DFT results

r2SCAN+rVV10 run on bare C54-phase TiSi2(001), surface Ti atom (bonded to 8 Si, and to Cl and Al of the adsorbate; 0.1 Å above the adsorbate-free surface's top heavy atom) beside reacted AlCl3 (inserted into a surface bond), 0.64 nm⁻² coverage (remark: the thin slab distorts; the surface is metastable, as it has a lower form; other products may be lower) finished: shortest bond length Ti-Si = 2.56 Å, longest bond length Ti-Si = 2.86 Å, bond length Ti-Cl (to the adsorbate) = 2.56 Å, bond length Ti-Al (to the adsorbate) = 3.04 Å